First-principles data

Task: estimate the MACE-MPA-0+D3(BJ) (machine-learned potential) result for a neutral As-on-Fe antisite in Fe4PrAs12 (Im-3) (34-atom simulation cell, with respect to the elemental phases).
Answer: ΔE_f 2.78 eV

Task: estimate the vdW-DF2 result for In4Pt2Rh (C2/m).
Answer: computed E_gap 0.00 eV